Calculated properties

| crystal | symmetry | system | method | remark | result |
|---|---|---|---|---|---|
| near-interface H_i at the GaAs(001)/pseudomorphic Al0.25Ga0.75As interface | - | 5.6 Å into the Al0.25Ga0.75As from interface 1, bonded to 1 As + 1 Ga at charge +1, bonded to 1 Al at charge -1 | r2SCAN meta-GGA | one site in one model; its depth differs with its charge; the same calculation in HSE06 missed its lab check | effective Hubbard correlation energy U of the defect at charge 0 -0.90 eV |
| the reaction HI* → H* + I* on Si-terminated MnP-type RhSi(011) (axes b < a < c) precovered with 8.8 I per nm² | - | 1.58 nm² cell | RPBE//rev-vdW-DF2 | not checked against measurements; the layer rearranges into a higher form than its reference, and a lower one may exist | ΔrE for separately adsorbed species 0.86 eV |
| gas-phase ligand-exchange reaction MoOF4 + Al(C2H5)3 → MoO(C2H5)F3 + Al(C2H5)2F | - | - | ωB97X-D3(BJ) | - | S(TS) − ΣS(isolated starting reactants) at 298 K and 1 bar for step 2 of 2 on the singlet path -187.0 J/(mol K); zero-point part of the activation enthalpy with respect to the separated reactants in step 2 of the 2-step singlet mechanism 7.3 kJ mol⁻¹ |
| zinc selenide | - | Au-on-Zn substitution, ground-state structure at each charge state q | HSE06 hybrid DFT | a charge isn't stable at this strain; not checked against measurements | ε(+1/0) − E_VBM at +2% (001) biaxial strain, lowest-energy orientation -0.011 eV |
| the first intermediate in the aqueous cleavage of the Si-Si bond of SiF3-SiH2OH (a cluster model of silicon) by water | - | 3 further explicit waters, in pure water, associative path; at this point: adduct | ωB97M-V/SMD//B3LYP-D4 | - | Wiberg bond index (WBI) for the Si-Si bond to the departing group 0.86; partial charge on the central Si from IAO population analysis 1.62 e; IAO charge on the leaving Si 0.73 e; Wiberg bond index of the newly formed Si–O bond 0.66 |
| antipolar orthorhombic Pbca ZrO2 with cation fractions of 6.25% strontium and 12.5% niobium | - | 0 GPa, Zr26Nb4Sr2O64 quasirandom supercell, single configuration | DFT-LDA | not checked against measurements | energy relative to the polar orthorhombic Pca2_1 phase -11.2 meV per formula unit |
| amorphous ternary oxide containing indium and gallium in a mole ratio of 1 to 5 | - | pristine, quenched model 7 | HSE06 ΔSCF on r2SCAN geometries | such values missed their lab check; a learned potential made the glass | shift in the average binding-energy separation (O 1s minus In 3d) with respect to crystalline In2O3 0.09 eV; shift in the mean binding-energy separation (O 1s minus Ga 2p) with respect to crystalline β-Ga2O3 -0.19 eV |
| α-Al2O3 | R-3c | Hf on Al's site next to Zr on Al's site, charge +1, spin 1/2, about C3 symmetry, nucleus: Al with 6 O at 1.81 to 1.99 Å, 2.93 Å from the atom with the most spin, mean of 3 alike | HSE06 hybrid DFT | the isotropic part lacks core polarization | aluminum-27 A-tensor principal value closest to zero 3.00 MHz; ²⁷Al principal hyperfine constant Aii (middle in magnitude) 3.19 MHz; largest-magnitude principal value of the ²⁷Al hyperfine tensor 4.37 MHz |
| reaction NiCp(NO)* → Ni(cyclo[CCHCHCHCH])(NO)* + H* on Si-terminated NiSi2(111) precovered with 7.8 H per nm² | - | in-plane cell area 1.15 nm² | RPBE//rev-vdW-DF2 | the layer rearranges into a higher form than its reference, and a lower one may exist; the surface itself rearranges; the reactant is unbound in this method, so this means little | intrinsic activation energy of the surface step, from the adsorbed reactant 1.64 eV |
| near-interface V_Ga-H defect in an Al2SiO5/GaN(0001) stack | - | 3.5 Å from the Al2SiO5/Ga-face GaN(0001) interface (interface 1), on the GaN side | HSE06 hybrid DFT | one site in one model; the defect moves or rebonds away from this site; includes a wider rearrangement of the stack; this method missed its lab check | thermodynamic charge-state transition energy (+2/-1) from the valence band top of GaN 1.65 eV |
| SiH4* → SiH3* + H* on NiSi(111), Ni/Si termination, 1.9 OCH(CH3)CH2NMe2 per nm² precoverage | - | 1.54 nm² cell, dmap: 1-dimethylamino-2-propoxide | rev-vdW-DF2 | this method missed its lab check on clean surfaces' barriers; the layer has a lower arrangement that the search missed; it binds differently on the clean surface; the clean surface's cell may differ in width; the clean surface's value is doubtful | ETS(covered) − ETS(clean), both relative to the gas phase 0.06 eV |
| excess nitrogen atom in a-Ru37Ta37N26 | - | in one cell, at the highest saddle of the easiest endless path, with nearby atoms Ta 2.00, Ru 2.08, Ru 2.08, Ta 2.32, Ta 2.35 Å away, without zero-point energy | PBEsol on rescaled r2SCAN geometries | not checked against measurements; exchange with the host's own atoms wasn't searched, and may be easier; for H in metallic glasses such barriers are mostly above the measured ones; a learned potential made the glass | activation energy for permeation per atom relative to N2 gas 0.64 eV; diffusivity activation energy (Ea) 2.07 eV |
| amorphous ternary oxide containing indium and zinc in a mole ratio of 2 to 1 | - | O atom (bonded to 3 In; to 4 In without the defect; 3.48 Å from the defect) at an O vacancy holding one H (charge -1; as H on metal; the missing O was bonded to 2 In and 1 Zn; nearest metals In at 1.4 Å, In at 2.0 Å, Zn at 3.1 Å, Zn at 3.2 Å and In at 3.7 Å) | LAK on r2SCAN geometries | such values missed their lab check; a learned potential made the glass; metals trap two of the electrons, and in HSE06 such forms are almost never as stable as charge +1; includes a lasting rearrangement of the glass | ¹⁷O quadrupolar coupling constant C_Q 4.78 MHz |
| bilayer of boron phosphide on MoSSe (S-Mo-Se from the bottom) with its upper layer shifted 7/12 of the cell's long diagonal from AbA Ab stacking | - | sites lettered from the bottom, anions in capitals, strained to a common lattice, AbA Bc is at 1/3 | r2SCAN+rVV10 | not checked against measurements | energy referenced to the AbA Bc stacking configuration 35.90 meV per unit cell; vdW gap d_vdW (atomic plane to atomic plane) 3.714 Å; Δφ (electrostatic potential in vacuum, above minus below) 865.5 mV |
| Ni(cyclo[C(CHCH3)CHCHCHCH]) adsorbed on Ni-terminated δ-Ni2Si(100) (axes b < a < c) precovered with 15.3 Si per nm² | - | 1.05 nm² cell | rev-vdW-DF2 | - | shortest Ni-Si distance (adsorbate Ni, surface Si) 2.25 Å; shortest C-Si distance (adsorbate C, surface Si) 1.97 Å; maximum C-C bond length within the adsorbate 1.54 Å; longest intra-adsorbate Ni-C bond length 2.28 Å |
| Ge diffusion along the coincidence interface of Rh(111) with O-terminated α-quartz SiO2(0001) | - | coincidence-site match of 13:4 surface cells, θ = 13.9°, SiO2 strain -1.5%, -1.5% | DFT (PBEsol) | the same calculation in r2SCAN missed its lab check; an idealized interface | Em(Ge_Rh–V_Rh) along [-101] 2.44 eV; Em(Ge_Rh–V_Rh) along [1-21] 2.44 eV |
| non-crystalline As2Se3 | - | reaction As-As + HF → As-F + H-As of one molecule with one As-As bond, at one 2.57 Å bond picked for a low product, with the attacked As bonded to 2 Se and 1 As, and the leaving As to 2 Se and 1 As at angles of 97° and 98° to the bond | PBE0-D3(BJ) on r2SCAN+rVV10 geometries | a learned potential made the glass; a higher saddle may lie on the way | calculated Eg(Γ) at the transition state 2.52 eV |
| iridium oxide | P42/mnm | Zr diffusing by the vacancy mechanism, substitutional on the Ir site, paired with V_Ir | RPBE on r2SCAN geometries | not checked against measurements; a structure wasn't relaxed in its final electronic state | impurity–vacancy binding energy (positive if attractive) 0.05 eV |
| silicon | - | Te on a lattice site adjacent to B on a lattice site, 0 charge state, S = 1/2, symmetry close to Cs | DD-PBE0 on HSE06 geometries | the cell is far too small for this state; sensitive to the k-mesh | N↑ − N↓ summed over all B atoms 0.05 electrons; N↑ − N↓ summed over all Si atoms 0.94 electrons; N↑ − N↓ summed over all Te atoms 0.02 electrons |
| reaction Mo((CH3)3CN)2(N(CH3)2)* → Mo((CH3)3CN)(N(CH3)2)* + (CH3)3CN* on Si-terminated Mo5Si3(110) | - | - | harmonic transition-state theory on optB88-vdW//rev-vdW-DF2 | the same calculation in rev-vdW-DF2 missed its lab check on barriers | log₁₀ of the forward rate constant kf (s⁻¹) at 200 °C 11.4; log₁₀ of the forward rate constant kf (s⁻¹) at 300 °C 11.7; log₁₀ of the forward rate constant kf (s⁻¹) at 400 °C 11.9 |
| O vacancy near the interface of SiO2 on relaxed Si0.25Ge0.75(001) | - | interface 1, 5.4 Å into a-SiO2, site CN = 2 (Si), εF at VBM of Si0.25Ge0.75, μ set by the O2 molecule | HSE06 hybrid DFT | one site in one model; not checked against measurements | formation energy (q = 0) 5.65 eV |
| α-cristobalite SiO2(101) with 2.4 OSiMe3 and 2.4 OH per nm² | - | N atom (in a molecule with no bond to the surface; bonded to 3 C; one of 2 alike) of intact adsorbed 1,3-dimethylimidazol-2-ylidene, coverage 0.61 per nm² | r2SCAN ΔSCF on r2SCAN+rVV10 geometries | not checked against measurements; one of several forms of this termination | N 1s XPS shift relative to N bonded to 3 C in IMe vapor 0.11 eV; initial-state part of the N 1s shift (relative to N bonded to 3 C in gaseous IMe) 0.97 eV; final-state (screening) part of the N 1s shift (relative to N bonded to 3 C in gaseous IMe) -0.86 eV |
| amorphous In-Ga-Zn-O (In:Ga:Zn = 3:2:1) | - | O atom (neighbours Ga at 1.90 Å (which has 4 O), Ga at 1.95 Å (5 O), In at 2.07 Å (6 O)), pristine, quenched model 3 | r2SCAN meta-GGA | not checked against measurements; a learned potential made the glass | O 1s binding energy shift in the initial-state approximation, relative to the O mean in the pristine film -0.50 eV |
| gas-phase dissociative electron attachment e⁻ + SbCl2(NHtBu) → SbCl2 + NHtBu⁻ | - | - | B2GP-PLYP-D3(BJ)//ωB97X-D3(BJ) | not checked against measurements | reaction threshold energy from thermochemistry at 0 K 2.02 eV |